Simulation summary

monoclinic Ge1 O6 Si2 in C2 | AFQMC on the volume (against r2SCAN) | volume correction ΔV/V from AFQMC -0.9 %